Q: What does DFT-HSE06 give for a neutral selenium antisite on the gallium site in Ga1 Se1 Zr1 (space group P4/nmm, No. 129) (24-atom cell, from the pure elements) (remark: doubtful: it includes the strain energy of another functional's geometry)?
A: The ΔE_f is -1.5 eV.

Task: estimate the BLYP result for neutral interstitial selenium in Cr5 Na1 Se8 (space group C2/m, No. 12) (28-atom cell, from the pure elements) (remark: doubtful: it includes the strain energy of another functional's geometry).
Answer: ΔE_f 1.8 eV

Task: estimate the WC result for a neutral gallium antisite on the aluminum site (next to 4 P) in Al3 As1 Ga3 P5 (space group P2, No. 3) (24-atom cell, from the pure elements).
Answer: ΔE_f 0.4 eV

Task: estimate the DFT-r2SCAN result for a neutral Al-on-As antisite (site 1 of 5) in In2GaAl2As5 (space group Imm2) (30-atom cell, from the pure elements).
Answer: ΔE_f 3.3 eV

Task: estimate the optB86b-vdW result for neutral interstitial sulfur in Cd2 S3 Zn1 (space group Pmn2_1, No. 31) (24-atom cell, from the pure elements) (remark: doubtful: it includes the strain energy of another functional's geometry).
Answer: ΔE_f 1.5 eV

Q: What does DFT-r2SCAN give for a neutral C vacancy (site 8 of 8) in Hf5Zr3C8 (space group P3m1) (48-atom cell, from the pure elements)?
A: The ΔE_f is 1.1 eV.

Q: What does BEEF-vdW give for a neutral Y vacancy (site 2 of 4) in Y8CoIn3 (space group P63mc) (24-atom cell, from the pure elements) (remark: doubtful: it includes the strain energy of another functional's geometry)?
A: The ΔE_f is 2.2 eV.

Task: estimate the DFT-HSE06 result for a neutral Se vacancy in Pd8Zn2Se (space group P4/mmm) (44-atom cell, from the pure elements) (remark: doubtful: it includes the strain energy of another functional's geometry).
Answer: ΔE_f 3.1 eV